HISS run on monoclinic Sn4PtS9Se (Cm), free-standing 2D crystal, 2-layer slab (remark: doubtful) finished: electron affinity = 4.9 eV
HSE06 run on tetragonal Mg2CdZn2Te5 (I-4m2), bismuth replacing magnesium, substituted fraction x = 1/6 (remark: doubtful: the cells may differ in a second way, such as a distortion that only some of them made, so their differences needn't come from the stated change) finished: calculated widest gap near the Fermi level = 0.828 eV, calculated gap between filled and empty levels = 0.685 eV